Calculated properties

crystal	system	functional	remark	result
amorphous 1:3:6 indium-gallium-zinc oxide	O atom (bonded to 2 Ga; 3.35 Å from the defect) at interstitial H (charge -1; as H on metal; nearest metals Ga at 1.6 Å, In at 2.4 Å, Zn at 2.9 Å, Ga at 2.9 Å and Ga at 3.0 Å)	HSE06 on r2SCAN geometries	such values missed their lab check; a learned potential made the glass; usually not the lowest form at this charge; the sign means little, as η is near 1	quadrupole coupling C_Q of ¹⁷O 5.23 MHz
a-InGaZnO4 cooled at a rate of 270 × 10¹² K/s	O atom (bonded to 1 In and 3 Zn; 3.99 Å from the defect) at interstitial H (charge -1; as a hydroxyl; nearest metals Zn at 2.4 Å, Ga at 2.4 Å, Ga at 2.8 Å, Ga at 3.4 Å and Ga at 3.6 Å)	HSE06 on r2SCAN geometries	such values missed their lab check; a learned potential made the glass; metals trap two of the electrons, and in HSE06 such forms are almost never as stable as charge +1; includes a lasting rearrangement of the glass	quadrupole coupling C_Q of ¹⁷O -2.65 MHz
amorphous In-Ga-Zn oxide (In:Ga:Zn = 2:2:1)	O atom (bonded to 4 In at 2.10 to 2.18 Å), defect-free, quenched sample 5	HSE06 on r2SCAN geometries	such values missed their lab check; a learned potential made the glass	quadrupole coupling C_Q of ¹⁷O 3.61 MHz
Ga2O3 with an amorphous structure	O atom (bonded to 3 Ga; 2.62 Å from the defect) at an O vacancy holding one H (charge +1; as H on metal; the missing O was bonded to 3 Ga; nearest metals Ga at 1.8 Å, Ga at 1.8 Å, Ga at 2.6 Å, Ga at 3.1 Å and Ga at 3.4 Å)	r²SCAN	such values missed their lab check; a learned potential made the glass	quadrupole coupling C_Q of ¹⁷O 6.60 MHz; field-gradient asymmetry η 0.27
amorphous 3:1:2 indium-gallium-zinc oxide	O atom (bonded to 1 In, 1 Ga and 1 Zn at 1.83 to 2.12 Å), undefected host, quenched structure no. 4	r²SCAN	such values missed their lab check; a learned potential made the glass	quadrupole coupling C_Q of ¹⁷O 4.85 MHz; field-gradient asymmetry η 0.86
amorphous In-Ga-Zn oxide (In:Ga:Zn = 1:3:2)	O atom (bonded to 2 In, 1 Ga and 1 Zn; to 1 In, 1 Ga and 1 Zn without the defect; 2.50 Å from the defect) at interstitial H (charge -1; as a hydroxyl; nearest metals Ga at 2.4 Å, Zn at 2.6 Å, In at 2.9 Å, Zn at 3.0 Å and Zn at 3.0 Å)	HSE06 on r2SCAN geometries	such values missed their lab check; a learned potential made the glass; metals trap two of the electrons, and in HSE06 such forms are almost never as stable as charge +1; includes a lasting rearrangement of the glass	quadrupole coupling C_Q of ¹⁷O 2.52 MHz
amorphous 5:1:6 indium-gallium-zinc oxide	O atom (bonded to 1 In, 1 Ga and 1 Zn at 1.88 to 2.15 Å), undefected host, quenched structure no. 4	HSE06 on r2SCAN geometries	such values missed their lab check; a learned potential made the glass; the sign means little, as η is near 1	quadrupole coupling C_Q of ¹⁷O 4.76 MHz
amorphous In-Ga-Zn oxide (In:Ga:Zn = 4:2:3)	O atom (bonded to 2 In and 1 Ga at 1.83 to 2.17 Å), defect-free, quenched sample 1	r²SCAN	such values missed their lab check; a learned potential made the glass	quadrupole coupling C_Q of ¹⁷O 4.57 MHz; field-gradient asymmetry η 0.47